{"formula": "tetragonal RuCd2", "sg": "P4/mmm", "xc": "DFT-HSE06", "elastic constant C44 [GPa]": 45.92, "largest spin moment on one atom [μB]": 0.874, "Poisson's ratio (Hill average)": 0.307, "longitudinal speed of sound in a polycrystal [km/s]": 4.126, "transverse speed of sound in a polycrystal [km/s]": 2.177, "elastic Debye temperature [K]": 261.2}
{"formula": "tetragonal Y2VBiO8", "sg": "I-4m2", "xc": "PET-OMAD-S (machine-learned potential)", "elastic constant C44 [GPa]": 31.85, "Poisson's ratio (Hill average)": 0.347, "longitudinal speed of sound in a polycrystal [km/s]": 5.703, "transverse speed of sound in a polycrystal [km/s]": 2.759, "elastic Debye temperature [K]": 380.0}
{"formula": "hexagonal Na3Ba3AsSb2", "sg": "P-62m", "xc": "PET-OMat-S (machine-learned potential)", "elastic constant C44 [GPa]": 20.30, "Poisson's ratio (Hill average)": 0.235, "longitudinal speed of sound in a polycrystal [km/s]": 3.417, "transverse speed of sound in a polycrystal [km/s]": 2.012, "elastic Debye temperature [K]": 203.7}
{"formula": "trigonal GeInSbSe", "sg": "P3m1", "xc": "DFT (LDA)", "elastic constant C44 [GPa]": 21.28, "Poisson's ratio (Hill average)": 0.262}
{"formula": "tetragonal RbKCdO2", "sg": "I4mm", "xc": "PET-MAD-S 1.6 (machine-learned potential)", "elastic constant C44 [GPa]": 7.91, "Poisson's ratio (Hill average)": 0.318, "longitudinal speed of sound in a polycrystal [km/s]": 3.533, "transverse speed of sound in a polycrystal [km/s]": 1.826, "elastic Debye temperature [K]": 215.2}
{"formula": "trigonal Mg6Pd2Cu", "sg": "P-3m1", "xc": "PET-MAD-S 1.6 (machine-learned potential)", "elastic constant C44 [GPa]": 16.93, "Poisson's ratio (Hill average)": 0.328, "longitudinal speed of sound in a polycrystal [km/s]": 4.579, "transverse speed of sound in a polycrystal [km/s]": 2.315, "elastic Debye temperature [K]": 298.1}
{"formula": "cubic AgNiP", "sg": "F-43m", "xc": "DFT-PBEsol", "elastic constant C44 [GPa]": 21.58, "Drude plasma energy (mean over directions) [eV]": 6.574, "resistivity times mean free path, ρλ (mean over directions) [10⁻¹⁶ Ω m²]": 7.000, "Poisson's ratio (Hill average)": 0.407, "longitudinal speed of sound in a polycrystal [km/s]": 4.882, "transverse speed of sound in a polycrystal [km/s]": 1.937}
{"formula": "cubic TaV2Ru", "sg": "F-43m", "xc": "DFT-PBEsol", "elastic constant C44 [GPa]": 73.99, "Drude plasma energy (mean over directions) [eV]": 5.518, "resistivity times mean free path, ρλ (mean over directions) [10⁻¹⁶ Ω m²]": 9.249, "Poisson's ratio (Hill average)": 0.330, "longitudinal speed of sound in a polycrystal [km/s]": 5.699, "transverse speed of sound in a polycrystal [km/s]": 2.872}
{"formula": "tetragonal Ga4AlP5", "sg": "I-4", "xc": "GFN1-xTB (tight binding)", "elastic constant C44 [GPa]": 47.21, "Poisson's ratio (Hill average)": 0.272, "Vickers hardness (empirical estimate) [GPa]": 5.626, "longitudinal speed of sound in a polycrystal [km/s]": 5.885, "transverse speed of sound in a polycrystal [km/s]": 3.293, "elastic Debye temperature [K]": 387.9}
{"formula": "AgIn2PSe2", "sg": "I-4m2", "xc": "PET-OMat-S (machine-learned potential)", "elastic constant C44 [GPa]": 24.72, "Poisson's ratio (Hill average)": 0.327, "longitudinal speed of sound in a polycrystal [km/s]": 3.768, "transverse speed of sound in a polycrystal [km/s]": 1.911, "elastic Debye temperature [K]": 209.7}
{"formula": "YFe2Ga2C", "sg": "P4/mmm", "xc": "MACE-MPA-0 (machine-learned potential)", "elastic constant C44 [GPa]": 76.17, "Poisson's ratio (Hill average)": 0.256, "longitudinal speed of sound in a polycrystal [km/s]": 5.868, "transverse speed of sound in a polycrystal [km/s]": 3.362, "elastic Debye temperature [K]": 463.0}
{"formula": "tetragonal In2Ga3Sb5", "sg": "I-4m2", "xc": "DFT-PBEsol", "elastic constant C44 [GPa]": 31.79, "Poisson's ratio (Hill average)": 0.274, "Vickers hardness (empirical estimate) [GPa]": 3.802, "longitudinal speed of sound in a polycrystal [km/s]": 3.793, "transverse speed of sound in a polycrystal [km/s]": 2.115, "elastic Debye temperature [K]": 223.4}